{"formula": "Ru4Ge3C", "sg": "R3", "xc": "PET-OMat-S (machine-learned potential)", "bulk modulus B0 [GPa]": 171}